Computed values

1. reaction Cu(dmap)2* → Cu(dmap)* + dmap* on Al-terminated θ-CuAl2(001) precovered with 5.5 CH3 per nm², 1.83 nm² cell, dmap: 1-dimethylamino-2-propoxide: RPBE//rev-vdW-DF2 (remark: the surface itself rearranges; the layer rearranges into a higher form than its reference, and a lower one may exist) activation barrier from the adsorbed reactant 0.16 eV, energy of the transition state relative to the gas-phase reactant -0.37 eV
2. bond scission of adsorbed COOH that gives COH* and O* on molybdenum (321): r²SCAN+rVV10//rev-vdW-DF2 (remark: the same calculation in rev-vdW-DF2 missed its lab check) activation barrier from the adsorbed reactant 0.61 eV
3. the reaction CNH* → CN* + H* on Al/Ni-terminated NiAl(110): optB88-vdW//rev-vdW-DF2 (remark: the same calculation in rev-vdW-DF2 missed its lab check) activation barrier from the adsorbed reactant 0.96 eV
4. the reaction SiHI* → SiI* + H* on Si-terminated NiSi2(111): RPBE//rev-vdW-DF2 activation barrier from the adsorbed reactant 0.23 eV